Formula  System  Theory  Remark  Local s spin magnetization inside the PAW sphere [electrons]  Spin-up minus spin-down p occupancy of the atom's PAW sphere [electrons]
InGaZnO4 (amorphous, low density, 4.75 g/cm³)  O atom (neighbours Zn at 1.97 Å (which has 3 O), Zn at 2.06 Å (4 O), In at 2.13 Å (5 O), In at 2.28 Å (5 O); 5.88 Å from the defect) at an O vacancy (charge +1; the missing O was bonded to 2 In, 1 Ga and 1 Zn; nearest metals Ga at 1.9 Å, Zn at 2.4 Å, In at 2.7 Å, In at 2.8 Å and Zn at 3.4 Å)  LAK on r²SCAN geometries  a learned potential made the glass; this form is never the stable one in HSE06  0.006  0.077